Computed values

Q: What does PBEsol ΔSCF on r2SCAN+rVV10 geometries give for a C atom (in C10H23MoN3; bonded to 3 H and N) of the adsorbed product of the step O-Mo(NtBu)2(NMe2)* + O → O-Mo(NtBu)2(NMeCH2)* + OH (earlier: Mo(NtBu)2(NMe2)2 binds at O-H and loses NMe2 as HNMe2) on SiO₂(101) (α-cristobalite, single SiOH: 4.9 nm⁻²) (coverage 0.61 per nm²) (remark: not checked against measurements; the product may have lower forms)?
A: The core-level C 1s binding-energy shift (relative to C bonded to 3 H and N in gaseous Mo(NtBu)2(NMe2)2) is 0.99 eV.